Simulation summary

scandium zirconium ruthenium silicide (ScZr2Ru5Si2) (space group P4/mbm); DFT-r2SCAN; average Bader volume per Sc atom: 9.8 Å³; average Bader volume per Zr atom: 13.5 Å³; average Bader volume per Ru atom: 19.9 Å³; average Bader volume per Si atom: 9.7 Å³
sodium silver mercury chloride (Na2Ag2HgCl6) (space group C2/m); r²SCAN+rVV10; average Bader volume per Na atom: 8.9 Å³; average Bader volume per Ag atom: 19.2 Å³; average Bader volume per Hg atom: 19.8 Å³; average Bader volume per Cl atom: 29.0 Å³
Sc6Ge2AsSe3 (space group C2/m); DFT-r2SCAN; average Bader volume per Sc atom: 11.4 Å³; average Bader volume per Ge atom: 30.4 Å³; average Bader volume per As atom: 30.0 Å³; average Bader volume per Se atom: 30.0 Å³
Zr5Ga2Al (space group I4/mcm); DFT-r2SCAN; average Bader volume per Zr atom: 18.6 Å³; average Bader volume per Ga atom: 23.1 Å³; average Bader volume per Al atom: 26.5 Å³
Ca3Pd8Cu intermetallic (space group R3m); DFT-r2SCAN; average Bader volume per Ca atom: 13.2 Å³; average Bader volume per Pd atom: 20.1 Å³; average Bader volume per Cu atom: 16.7 Å³
YScPd2Ga2 intermetallic (space group P-3m1); DFT-r2SCAN; average Bader volume per Y atom: 15.8 Å³; average Bader volume per Sc atom: 10.9 Å³; average Bader volume per Pd atom: 24.0 Å³; average Bader volume per Ga atom: 18.6 Å³
Sc6IrZn3 intermetallic (space group P21/m); DFT-r2SCAN; average Bader volume per Sc atom: 12.8 Å³; average Bader volume per Ir atom: 33.3 Å³; average Bader volume per Zn atom: 27.3 Å³
Na7U5Si4O24 (space group P-1); r²SCAN+U; average Bader volume per Na atom: 9.2 Å³; average Bader volume per U atom: 15.4 Å³; average Bader volume per Si atom: 2.8 Å³; average Bader volume per O atom: 16.8 Å³